First-principles data

[DD-r2SCANH with spin-orbit coupling] Sb3AsO2S4 (space group P1): Eg^dir − Eg (DD-r2SCANH) = 0.00 eV
[DD-r2SCANH with spin-orbit coupling] BaMg(CO3)2 (space group R-3, No. 148): Eg^dir − Eg (DD-r2SCANH) = 0.02 eV
[DD-r2SCANH with spin-orbit coupling] LaCuS2 (space group P21/c, No. 14): Eg^dir − Eg (DD-r2SCANH) = 0.00 eV
[DD-r2SCANH with spin-orbit coupling] AgScS2 (space group P-3m1, No. 164): Eg^dir − Eg (DD-r2SCANH) = 0.34 eV
[DD-r2SCANH with spin-orbit coupling] Tl2CaSe2 (space group R-3m, No. 166): Eg^dir − Eg (DD-r2SCANH) = 0.30 eV
[DD-r2SCANH with spin-orbit coupling] NaLiCdO2 (space group I212121, No. 24): Eg^dir − Eg (DD-r2SCANH) = 0.00 eV
[DD-r2SCANH with spin-orbit coupling] La3Ga5SnO14 (space group P321, No. 150): Eg^dir − Eg (DD-r2SCANH) = 0.09 eV
[DD-r2SCANH with spin-orbit coupling] ZrSnN2 (space group R3m, No. 160): Eg^dir − Eg (DD-r2SCANH) = 0.78 eV
[DD-r2SCANH with spin-orbit coupling] RbMo2SbO8 (space group P2/c, No. 13): Eg^dir − Eg (DD-r2SCANH) = 0.00 eV
[DD-r2SCANH with spin-orbit coupling] Ba(ClO2)2 (space group C2, No. 5): Eg^dir − Eg (DD-r2SCANH) = 0.00 eV
[DD-r2SCANH with spin-orbit coupling] KMoO3F (space group P21/m, No. 11): Eg^dir − Eg (DD-r2SCANH) = 0.05 eV
[DD-r2SCANH with spin-orbit coupling] CsMgP (space group P4/nmm, No. 129): Eg^dir − Eg (DD-r2SCANH) = 0.04 eV